Calculated properties

When the (010) surface of Si2N2O in Cmc21 (8.3 Å film) is calculated with DFT (r2SCAN), the mean distance to the nearest neighbour is 1.641 Å, the distance between the film's outermost nuclei is 6.937 Å and the shortest distance between two atoms is 1.600 Å.

When the (112̄0) surface of MgSnN₂ (magnesium tin nitride) in R3m, #160 (t_film = 10.1 Å) is calculated with DFT (LDA), the mean distance to the nearest neighbour is 2.001 Å, the distance between the film's outermost nuclei is 8.603 Å and the shortest distance between two atoms is 1.921 Å.

We ran DFT-PBEsol on the Ti₂TaWN₂(110) surface in P4mm, #99 (t_film = 6.5 Å) and found that its mean distance to the nearest neighbour is 2.037 Å, its distance between the film's outermost nuclei is 4.645 Å and its shortest distance between two atoms is 1.952 Å.

We ran rev-vdW-DF2 on a two-dimensional (2D) nanosheet of GaTe (gallium monotelluride) in R3m, #160 (3 layers thick) and found that its mean distance to the nearest neighbour is 2.571 Å, its height between the outermost atoms is 21.80 Å and its mean spacing of the layers is 8.394 Å.

When the MoCrSi₂(001) surface in P2₁, #4 (t_film = 14.1 Å) is calculated with DFT-PBEsol (remark: doubtful), the mean distance to the nearest neighbour is 2.379 Å, the distance between the film's outermost nuclei is 12.37 Å and the shortest distance between two atoms is 2.318 Å.

We ran DFT-PBEsol on the (100) surface of ZrTiO₄ (zirconium titanate) in I4̄m2, #119 (t_film = 7.8 Å) and found that its mean distance to the nearest neighbour is 1.903 Å, its distance between the film's outermost nuclei is 6.622 Å and its shortest distance between two atoms is 1.762 Å.

We ran DFT-PBE on the (100) surface of RuCS in Pmn21 (5.7 Å film) and found that its mean distance to the nearest neighbour is 1.849 Å, its distance between the film's outermost nuclei is 5.033 Å and its shortest distance between two atoms is 1.761 Å.

When the LiTlGe(101̄0) surface in P6₃mc, #186 (t_film = 15.6 Å) is calculated with DFT-PBEsol, the mean distance to the nearest neighbour is 2.742 Å, the distance between the film's outermost nuclei is 13.73 Å and the shortest distance between two atoms is 2.517 Å.

We ran DFT (r2SCAN) on the (110) surface of chalcopyrite CdGeP2 in I-42d (8.1 Å film) and found that its mean distance to the nearest neighbour is 2.352 Å, its distance between the film's outermost nuclei is 7.033 Å and its shortest distance between two atoms is 2.211 Å.

We ran DFT-PBEsol on the rutile-type iridium(IV) oxide(001) surface (t_film = 4.7 Å) and found that its mean distance to the nearest neighbour is 1.905 Å, its distance between the film's outermost nuclei is 3.094 Å and its shortest distance between two atoms is 1.880 Å.

We ran PBE+D3(BJ) on a two-dimensional (2D) nanosheet of SnSSe in C2/m, #12 (2 layers thick) and found that its mean distance to the nearest neighbour is 2.626 Å, its height between the outermost atoms is 9.189 Å and its mean spacing of the layers is 5.942 Å.

When the Ru₃Cu(112̄0) surface in P6̄m2, #187 (t_film = 6.8 Å) is calculated with DFT-PBE, the mean distance to the nearest neighbour is 2.554 Å, the distance between the film's outermost nuclei is 5.244 Å and the shortest distance between two atoms is 2.490 Å.

We ran DFT-PBE on the (110) surface of Ni₂Si (dinickel silicide) in Fm3̄m, #225 (t_film = 5.6 Å) and found that its mean distance to the nearest neighbour is 2.263 Å, its distance between the film's outermost nuclei is 3.805 Å and its shortest distance between two atoms is 2.249 Å.

We ran DFT-PBE on the (100) surface of HfTiO₄ (hafnium titanate) in P4̄2₁m, #113 (t_film = 9.5 Å) and found that its mean distance to the nearest neighbour is 1.898 Å, its distance between the film's outermost nuclei is 9.198 Å and its shortest distance between two atoms is 1.817 Å.

We ran DFT-PBE on the NiPt(101̄0) surface in R3̄m, #166 (t_film = 4.7 Å) and found that its mean distance to the nearest neighbour is 2.491 Å, its distance between the film's outermost nuclei is 4.284 Å and its shortest distance between two atoms is 2.446 Å.

We ran PBE+D3(BJ) on a two-dimensional (2D) nanosheet of Ti₂Cl₃Br₃ in Cm, #8 (1 monolayer) and found that its mean distance to the nearest neighbour is 2.448 Å, its height between the outermost atoms is 3.083 Å, its lattice constant a is 6.081 Å and its lattice constant b is 10.69 Å.

When a (110) thin film of AlN (aluminium nitride) (roughly 11 Å in thickness, outermost Al sites occupied by In) is calculated with DFT-PBEsol, the mean distance to the nearest neighbour is 1.908 Å, the height between the outermost atoms is 9.703 Å and the distance from a replaced site to the nearest atom of the rest of the film is 2.053 Å.

When the Ge₂SiC₃(010) surface in Cm, #8 (t_film = 9.6 Å) is calculated with DFT-PBE, the mean distance to the nearest neighbour is 1.739 Å, the distance between the film's outermost nuclei is 8.748 Å and the shortest distance between two atoms is 1.311 Å.

We ran DFT-PBEsol on the CoNiCu(110) surface in I4mm, #107 (t_film = 5.2 Å) and found that its mean distance to the nearest neighbour is 2.407 Å, its distance between the film's outermost nuclei is 3.509 Å and its shortest distance between two atoms is 2.360 Å.

When the NaYbS₂(112̄0) surface in R3̄m, #166 (t_film = 7.7 Å) is calculated with DFT (r2SCAN), the mean distance to the nearest neighbour is 2.619 Å, the distance between the film's outermost nuclei is 6.000 Å and the shortest distance between two atoms is 2.531 Å.

When the (10-10) surface of ZrGe in P63/mmc (9.9 Å film) is calculated with DFT-PBE, the mean distance to the nearest neighbour is 2.732 Å, the distance between the film's outermost nuclei is 8.445 Å and the shortest distance between two atoms is 2.719 Å.

When the CsCl-type TiRu(110) surface (t_film = 10.9 Å) is calculated with DFT-PBE, the mean distance to the nearest neighbour is 2.612 Å, the distance between the film's outermost nuclei is 8.721 Å and the shortest distance between two atoms is 2.532 Å.

We ran DFT-PBEsol on a (001) film of RuCoSi2 (about 9 Å thick, with Ir for the outermost Ru) and found that its mean distance to the nearest neighbour is 2.330 Å, its height between the outermost atoms is 7.462 Å and its distance from a replaced site to the nearest atom of the rest of the film is 2.358 Å.

When the Pb₄S₃Se(112̄0) surface in R3̄m, #166 (t_film = 8.6 Å) is calculated with DFT-PBE, the mean distance to the nearest neighbour is 2.774 Å, the distance between the film's outermost nuclei is 6.557 Å and the shortest distance between two atoms is 2.750 Å.